Simulation summary

formula; space group; case; functional; remark; formation energy E_f [eV]
SrPtAuIn; R3m; neutral Pt-on-In antisite, 32-atom cell, from the pure elements; DFT-r2SCAN; -; 0.3
cubic BaF2; Fm-3m; neutral He interstitial, 24-atom cell, Ba-rich; PET-OMat-S+D3(BJ) (machine-learned potential); -; 0.1
Ge2Bi2STe4; R3m, rhombohedral; Bi_Ge^× center (next to 3 S), 36-site supercell, all Δμ = 0 relative to the elemental phases; DFT-r2SCAN; doubtful: it includes the strain energy of another functional's geometry; -0.2
RbH4VO2F4; C2/c; neutral F vacancy (site 2 of 2), 24-atom cell, from the pure elements; DFT-r2SCAN; -; 5.4
Ge5Si2C; Cmm2, orthorhombic; Ge_C^× center, 32-site supercell, all Δμ = 0 relative to the elemental phases; DFT-r2SCAN; -; -2.1
LaScZn2; P4/mmm, tetragonal; O_i^× center, 32-site supercell, all Δμ = 0 relative to the elemental phases; DFT-r2SCAN; -; -4.7
ordered In0.4Ga0.6P0.6Sb0.4; Cm, monoclinic; Va_P^× center (next to 4 Ga), 30-site supercell, all Δμ = 0 relative to the elemental phases; DFT-r2SCAN; doubtful; 2.4
Zr8Ga4CN3; P-3m1; neutral Ga-on-Zr antisite (site 3 of 4), 48-atom cell, from the pure elements; DFT-r2SCAN; -; 3.0
Zr4ZnO2; P2_1/m, monoclinic; Va_Zr^× center (16-fold site), 28-site supercell, all Δμ = 0 relative to the elemental phases; PET-OMat-S (machine-learned potential); -; 2.0
Mg2Cd3Se3Te2; Cm; neutral Cd-on-Te antisite (next to 1 Cd and 3 Mg), 30-atom cell, from the pure elements; DFT-r2SCAN; -; 4.2
Cr8Ru; I4/mmm, tetragonal; Va_Cr^× center (8-fold site), Ru-rich limit, 27-atom supercell; DFT-HSE06; doubtful: it includes the strain energy of another functional's geometry; 3.4
Sr2Sb2O7; Imma; neutral O vacancy (site 1 of 3), 44-atom cell, from the pure elements; MACE-MPA-0 (machine-learned potential); -; 4.1
Rh3Cu5; R-3m, rhombohedral; Va_Rh^× center, Rh-rich limit, 32-atom supercell; DFT-HSE06; doubtful: it includes the strain energy of another functional's geometry; 1.1
BaV2O6; C2/m; neutral V vacancy, 27-atom cell, from the pure elements; DFT-r2SCAN; doubtful: it includes the strain energy of another functional's geometry; 11.5
IrO3; R-3c; neutral O vacancy, 32-atom cell, O-rich; DFT-r2SCAN; -; 2.2
PbCd3S4; Pm, monoclinic; Va_Pb^× center, 32-site supercell, all Δμ = 0 relative to the elemental phases; PET-OMat-S (machine-learned potential); -; 1.7